Calculated properties

film of tin monosulfide (100) on indium monosulfide (100), lattice match 3
functional: r²SCAN+rVV10 with HSE06 band edges
valence band offset ΔE$_{v}$ (positive if lower in the substrate): 1.92 eV
conduction band offset ΔE$_{c}$ (positive if lower in the substrate): 1.26 eV

film of cadmium diphosphide (100) on gallium phosphide (110)
functional: r²SCAN+rVV10 with HSE06 band edges
valence band offset ΔE$_{v}$ (positive if lower in the substrate): -0.133 eV
conduction band offset ΔE$_{c}$ (positive if lower in the substrate): -0.228 eV

film of cesium peroxide (011) on copper gallium diselenide (110)
functional: r²SCAN+rVV10 with HSE06 band edges
valence band offset ΔE$_{v}$ (positive if lower in the substrate): 0.680 eV
conduction band offset ΔE$_{c}$ (positive if lower in the substrate): 2.54 eV

film of nickel oxide (100) on strontium stannate (010)
functional: r²SCAN+rVV10 with HSE06 band edges
valence band offset ΔE$_{v}$ (positive if lower in the substrate): 1.06 eV
conduction band offset ΔE$_{c}$ (positive if lower in the substrate): 2.11 eV

film of AgScSe$_{2}$(10$\bar{1}$4) on SrNb$_{6}$O$_{16}$(010)
functional: r²SCAN+rVV10 with HSE06 band edges
valence band offset ΔE$_{v}$ (positive if lower in the substrate): 2.94 eV
conduction band offset ΔE$_{c}$ (positive if lower in the substrate): 1.15 eV

film of scandium phosphate (110) on titanium dioxide (100) [P4$_{2}$/mnm], lattice match 2
functional: r²SCAN+rVV10 with HSE06 band edges
valence band offset ΔE$_{v}$ (positive if lower in the substrate): -0.790 eV
conduction band offset ΔE$_{c}$ (positive if lower in the substrate): 2.54 eV

film of barium magnesium tungstate (100) on germanium(100)
functional: r²SCAN+rVV10 with HSE06 band edges
valence band offset ΔE$_{v}$ (positive if lower in the substrate): -3.21 eV
conduction band offset ΔE$_{c}$ (positive if lower in the substrate): 0.410 eV

film of zinc oxide (11$\bar{2}$0) on barium magnesium niobate (0001)
functional: r²SCAN+rVV10 with HSE06 band edges
valence band offset ΔE$_{v}$ (positive if lower in the substrate): 0.828 eV
conduction band offset ΔE$_{c}$ (positive if lower in the substrate): -0.909 eV